{"compound": "monoclinic hafnium oxide", "system": "(Mg_Hf + Nb_Hf) complex, charge 0, spin 1/2, about C1 symmetry, nucleus: Hf with 7 O at 2.03 to 2.23 Å, 2.17 Å from the atom with the most spin", "method": "DD-PBE0 on HSE06 geometries", "remark": "this charge is never the stable one; the isotropic part lacks core polarization", "isotropic hyperfine coupling constant of ¹⁷⁷Hf [MHz]": -18.6, "axial part (A∥ − A_iso)/2 of the ¹⁷⁷Hf hyperfine tensor [MHz]": -0.81}